First-principles data

When the neutral oxygen vacancy (site 2 of 5) in MgZn4O5 [R3m] (simulation box of 30 atoms) is calculated with GGA-PBE, the average outward breathing displacement of the defect's nearest neighbours is -0.119 Å and the largest displacement magnitude among host-lattice atoms is 0.174 Å.

We ran GGA-PBE on the (010) titanium monosilicide surface [Cmmm] (d_slab = 14.6 Å) and found that its mean nearest-neighbor separation is 2.642 Å, its film thickness measured between the outermost atomic centers is 12.62 Å and its shortest interatomic distance is 2.641 Å.

When WMo2N3 [P-6m2] is calculated with PET-MAD-S 1.6 (machine-learned potential), the enthalpy of formation is -0.37 eV per atom.

We ran SCAN on KNaPd4O6 [R3m] (remark: doubtful) and found that its hole eff. mass (directional harmonic avg.) is 1.132 m_e.